Computed values

* Sn₂Si₃C₂Ge₃ (C2): TASK computed maximum bandgap in the neighbourhood of the Fermi energy 0.469 eV, computed gap between the highest occupied and lowest unoccupied levels 0.469 eV
* Cs₂GeBr₆ (Fm3̄m): DFT-HSE06 computed maximum bandgap in the neighbourhood of the Fermi energy 2.806 eV, computed gap between the highest occupied and lowest unoccupied levels 2.168 eV
* CrSCl (Pmmn), neutral sulfur antisite on the chlorine site (S_Cl), 24-atom cell: DFT-HSE06 (remark: doubtful) computed maximum bandgap in the neighbourhood of the Fermi energy 1.512 eV, computed gap between the highest occupied and lowest unoccupied levels 1.512 eV, total magnetic moment per cell 23 Bohr magnetons, maximum site-projected spin moment 3.040 Bohr magnetons
* cubic Cu₃N, substitutional sodium on the copper site (Na_Cu), 1 in 24: r2SCAN50 computed maximum bandgap in the neighbourhood of the Fermi energy 3.419 eV, computed gap between the highest occupied and lowest unoccupied levels 3.419 eV [experiment: undoped Cu3N (anti-ReO3, Pm-3m): optical gap 1.92 eV (UV-vis absorption)]